First-principles data

BaGe(PO4)2 (P-3) by DD-r²SCANH with spin-orbit coupling -> DD-r²SCANH Eg(min. direct) − Eg(fundamental) 0.37 eV
Mg2SeS (R-3m) by DD-r²SCANH with spin-orbit coupling -> DD-r²SCANH Eg(min. direct) − Eg(fundamental) 0.92 eV